Computed values

At the PBEsol level, a neutral carbon vacancy (site 6 of 8) in C2SiZr in P3m1 (48-atom cell) (remark: doubtful: the result may have an error that comes from the set-up or the analysis) shows a mean outward relaxation of the nearest neighbours around the defect of 0.165 angstrom. According to r2SCAN, AgInTe3Zn in Cm has a calculated VBM–CBM gap of 0.5 eV. At the PBEsol level, the (11-20) surface of YRh2PdGa4 in R-3m (4.2 Å film) shows a γ_surf of 1.5 J/m^2. At the optB88-vdW level, Pd substituting for Sc in thortveitite (Sc2Si2O7) in C2/m (10% Pd) (remark: doubtful) shows a calculated largest energy gap near the Fermi level of 2.139 eV.